Simulation summary

[r2SCAN+rVV10] C2/c Ta2O5(111) on Im-3m W(100) (remark: this method missed its lab check): static permittivity of the film's bulk crystal along the normal = 26.0, electronic permittivity of the film's bulk crystal along the normal = 5.01
[r2SCAN+rVV10] cubic TaC(100) covered by ferroelectric orthorhombic ZrO2(100) (remark: this method missed its lab check): static permittivity of the film's bulk crystal along the normal = 21.5, electronic permittivity of the film's bulk crystal along the normal = 4.96